Computed values

r²SCAN+rVV10 gives TlGeI$_{3}$ [Pnma] a calculated minimum direct band gap of 2.17 eV. DFT-HSE06 gives Cs$_{2}$CdSe$_{2}$ [Ibam] a calculated minimum direct band gap of 2.86 eV, a calculated band gap with SOC of 2.75 eV, a crystallographic density D$_{x}$ of 4.52 g cm⁻³ and a ΔE vs. competing phases of -44 meV atom⁻¹. DFT-HSE06 predicts that PmAg$_{3}$Te$_{3}$ [R$\bar{3}$] (remark: 4f levels left out) has a calculated minimum direct band gap of 1.79 eV and a calculated band gap with SOC of 1.44 eV. DFT-HSE06 predicts that Na$_{3}$Mg$_{4}$InSi$_{8}$O$_{22}$F$_{2}$ [P1] has a calculated minimum direct band gap of 6.08 eV. DFT-HSE06 predicts that MgZrN$_{2}$ [P6$_{3}$/mmc] has a calculated minimum direct band gap of 2.07 eV and a calculated band gap with SOC of 1.09 eV. DFT-HSE06 predicts that La$_{7}$Ga$_{16}$MoO$_{36}$ [Cm] has a calculated minimum direct band gap of 2.52 eV. DFT-HSE06 predicts that Ca$_{4}$Ta$_{6}$O$_{19}$ [I23] has a calculated minimum direct band gap of 4.33 eV and a calculated band gap with SOC of 4.33 eV. DFT-HSE06 gives Rb$_{2}$V$_{3}$O$_{8}$ [P4bm] a calculated minimum direct band gap of 2.91 eV and a calculated band gap with SOC of 2.91 eV. DFT-HSE06 predicts that SbTe$_{2}$F$_{6}$ [P$\bar{1}$] has a calculated minimum direct band gap of 1.54 eV. DFT-HSE06 gives Rb$_{2}$Pb$_{4}$O$_{7}$ [P$\bar{1}$] a calculated minimum direct band gap of 2.02 eV. DFT-HSE06 gives monoclinic Sr$_{2}$SiO$_{4}$ a calculated minimum direct band gap of 6.47 eV. DFT-HSE06 predicts that LaGaTe$_{2}$ [P2$_{1}$/m] has a calculated minimum direct band gap of 1.60 eV and a calculated band gap with SOC of 1.47 eV.